{"compound": "nonpolar o-phase (Pbcn) HfO2 (010) film with 2 layers of metal ions and vacuum on both sides", "system": "indexed with a = 4.9 Å, b = 5.7 Å, c = 5.2 Å, no adsorbates", "method": "HSE06 on r²SCAN+rVV10 geometries", "remark": "not checked against measurements; the k-mesh can miss a band edge", "electron affinity (from the bulk band edge, mean of both faces) [eV]": 2.12}